First-principles data

[PBE+D3(BJ)] VTiS4 (P-3m1), Vac_{Ti}^{0}, 24-atom supercell at -2.4% equibiaxial strain parallel to (0001), pure elements as reservoirs: formation energy = 6.9 eV
[DFT (r2SCAN)] chromium tantalate (CrTaO4) (I-4m2): highest spin moment of any atom = 2.875 μ_B
[PET-OMat-S (machine-learned potential)] Nb2TaHf2CN4 (Cm): B0 = 263 GPa
[AM05] GaTeCl, sheet: CBM depth below vacuum = 4.0 eV
[DFT (PBE)] Zn4CdS4Se (R3m), (11-20) slab, 3.9 Å thick layer: calculated VBM–CBM gap = 2.6 eV
[DFT (r2SCAN)] ordered InP0.5Sb0.5 (R3m): lattice parameter a = 4.403 Å, cell parameter along the c axis = 21.68 Å
[DFT (PBEsol)] cubic rubidium cadmium fluoride (Pm-3m), Cd_{i}^{0}, 40-atom simulation cell: displacement d_max of the most displaced host atom = 0.668 Å
[DFT (r2SCAN)] Cu4NaSb2 (R-3m), (11-20) slab, 8.6 Å thick layer: vacuum work function = 4.3 eV